Simulation summary

We ran HSEsol on Co3Pt(100) (I4/mmm) (9.0 Å thick) (remark: doubtful: it includes the strain energy of another functional's geometry) and found that its surface energy σ is 1.83 J/m2.
We ran r2SCAN on LaPtGe2 (P21/m) and found that its volume per atom is 21.1 Å^3/atom.
When AgAu3Hg4Se2S2 (P1) is calculated with HSE06 (remark: doubtful: it includes the strain energy of another functional's geometry), the mixing energy relative to AgAu3Hg4S4 and AgAu3Hg4Se4 in the P-1 structure is 1.224 meV/atom.
We ran r2SCAN+D3(BJ) on ordered Mg0.5Zn0.5S (Pmc21) and found that its calculated min. direct gap is 3.278 eV.